First-principles data

B2MnO4 (space group I-4) by r2SCAN+U -> ρ_calc 3.82 g/cm3
Ga2H4KRb (space group Amm2) by DFT-r2SCAN -> ρ_calc 2.92 g/cm3, E_hull (compound itself excluded from the hull) 6 meV atom⁻¹, cohesive energy 2.38 eV atom⁻¹
Cr2(CN2)3 (space group C2/m) by r2SCAN+rVV10 -> ρ_calc 3.11 g/cm3, E_hull (compound itself excluded from the hull) 79 meV atom⁻¹, cohesive energy 5.68 eV atom⁻¹
Cl7PtY (space group R3) by r2SCAN+D4 -> ρ_calc 3.55 g/cm3, E_hull (compound itself excluded from the hull) 30 meV atom⁻¹
Ca4Co2NiO9 (space group P1) by DFT-r2SCAN -> ρ_calc 4.37 g/cm3, E_hull (compound itself excluded from the hull) 61 meV atom⁻¹, cohesive energy 5.20 eV atom⁻¹
AgCdCsSe2 (space group Cmme) by r2SCAN+rVV10 -> ρ_calc 5.62 g/cm3, E_hull (compound itself excluded from the hull) 8 meV atom⁻¹, cohesive energy 2.97 eV atom⁻¹
Ba3Lu2O6 (space group I4/mmm) by DFT-r2SCAN -> ρ_calc 7.20 g/cm3, cohesive energy 6.16 eV atom⁻¹
Se5SnY2 (space group Pbam) by r2SCAN+rVV10 -> ρ_calc 6.03 g/cm3, E_hull (compound itself excluded from the hull) 22 meV atom⁻¹, cohesive energy 4.72 eV atom⁻¹, DOS(EF) 0.02 per eV per atom
CuLiO2Rb2 (space group I4/mmm) by DFT-r2SCAN -> ρ_calc 3.66 g/cm3, E_hull (compound itself excluded from the hull) 97 meV atom⁻¹, cohesive energy 3.34 eV atom⁻¹
NiAs-type IrSb by DFT-r2SCAN -> ρ_calc 13.34 g/cm3, E_hull (compound itself excluded from the hull) 95 meV atom⁻¹, cohesive energy 5.07 eV atom⁻¹, DOS(EF) 0.45 per eV per atom
Cl2NbSe2 (space group P-1) by DFT-PBE -> ρ_calc 3.84 g/cm3, E_hull (compound itself excluded from the hull) 12 meV atom⁻¹, cohesive energy 3.99 eV atom⁻¹
CoNiSe2 (space group P-3m1), spin polarisation off by DFT-r2SCAN -> ρ_calc 7.71 g/cm3, cohesive energy 3.79 eV atom⁻¹, DOS(EF) 0.774 per eV per atom
Ge2In6O9Pt (space group Fm-3m) by DFT-r2SCAN -> ρ_calc 7.56 g/cm3, E_hull (compound itself excluded from the hull) -27 meV atom⁻¹, cohesive energy 4.59 eV atom⁻¹
LiNi2Al (space group Fm-3m) by DFT-PBE -> ρ_calc 5.46 g/cm3, E_hull (compound itself excluded from the hull) -5 meV atom⁻¹, cohesive energy 4.03 eV atom⁻¹, DOS(EF) 0.68 per eV per atom
CuMnP (space group P4/nmm) by DFT-r2SCAN -> ρ_calc 5.68 g/cm3
Ag2O4Te (space group Fddd) by DFT-PBE -> ρ_calc 5.67 g/cm3, cohesive energy 3.31 eV atom⁻¹